First-principles data

[optB88-vdW//r²SCAN+rVV10] bare Cu(111), HfI4 adsorbed on a full inhibitor layer of pyridine (bound by pyridine → C5H4N* + ½ H2; 4.7 per nm²), 1.48 nm² cell (remark: not checked against measurements): ΔE_ads for the molecularly adsorbed state (negative = stable) = -0.77 eV
[optB88-vdW//r²SCAN+rVV10] amorphous SiO2 with 4.1 OH per 100 Å² of surface, tricarbonyl(trimethylenemethane)ruthenium adsorbed on a full inhibitor layer of tris(dimethylamino)(methyl)silane (bound by SiMe(NMe2)3 + H* → SiC5H15N2* + C2H7N; 1.4 per nm²), slab cell with a surface area of 1.45 nm² (remark: not checked against measurements; one patch of a glass that a learned potential made; the slab has a lower form): ΔE_ads for the molecularly adsorbed state (negative = stable) = -0.84 eV